{"formula": "orthorhombic ZrNbSb", "sg": "Pnma", "xc": "r2SCAN", "zirconium 4d density of states at the Fermi energy per eV per zirconium atom": 0.63, "niobium 4d density of states at the Fermi energy per eV per niobium atom": 0.57, "antimony 5s density of states at the Fermi energy per eV per antimony atom": 0.009, "antimony 5p density of states at the Fermi energy per eV per antimony atom": 0.079}
{"formula": "trigonal Y₂Cu₇Al₁₂", "sg": "P3̄", "xc": "r2SCAN", "yttrium 4d density of states at the Fermi energy per eV per yttrium atom": 0.54, "copper 3d density of states at the Fermi energy per eV per copper atom": 0.060, "aluminum 3p density of states at the Fermi energy per eV per aluminum atom": 0.26}
{"formula": "cubic Sc₄CoGa₁₂", "sg": "Im3̄m", "xc": "r2SCAN", "scandium 3d density of states at the Fermi energy per eV per scandium atom": 0.37, "cobalt 3d density of states at the Fermi energy per eV per cobalt atom": 0.47, "gallium 4s density of states at the Fermi energy per eV per gallium atom": 0.042, "gallium 4p density of states at the Fermi energy per eV per gallium atom": 0.14}
{"formula": "Nb6RhPt5", "sg": "Immm", "xc": "r2SCAN", "niobium 4d density of states at the Fermi energy per eV per niobium atom": 0.74, "rhodium 4d density of states at the Fermi energy per eV per rhodium atom": 0.38, "platinum 5d density of states at the Fermi energy per eV per platinum atom": 0.24}
{"formula": "orthorhombic CuZnSe₂", "sg": "Pmn2₁", "xc": "r2SCAN", "copper 3d density of states at the Fermi energy per eV per copper atom": 0.79, "zinc 3d density of states at the Fermi energy per eV per zinc atom": 0.028, "selenium 4p density of states at the Fermi energy per eV per selenium atom": 0.78}
{"formula": "Sc4MgRuGa2", "sg": "R-3m", "xc": "r2SCAN", "scandium 3d density of states at the Fermi energy per eV per scandium atom": 0.62, "ruthenium 4d density of states at the Fermi energy per eV per ruthenium atom": 0.31, "gallium 4s density of states at the Fermi energy per eV per gallium atom": 0.017, "gallium 4p density of states at the Fermi energy per eV per gallium atom": 0.17}
{"formula": "cubic Rh₅Cu₅B₂", "sg": "F4̄3m", "xc": "r2SCAN", "rhodium 4d density of states at the Fermi energy per eV per rhodium atom": 0.78, "copper 3d density of states at the Fermi energy per eV per copper atom": 0.15, "boron 2p density of states at the Fermi energy per eV per boron atom": 0.12}
{"formula": "cubic Sr₂Ca₆RhAg", "sg": "Fm3̄m", "xc": "r2SCAN", "strontium 4d density of states at the Fermi energy per eV per strontium atom": 0.60, "calcium 3d density of states at the Fermi energy per eV per calcium atom": 0.33, "rhodium 4d density of states at the Fermi energy per eV per rhodium atom": 0.10, "silver 4d density of states at the Fermi energy per eV per silver atom": 0.017}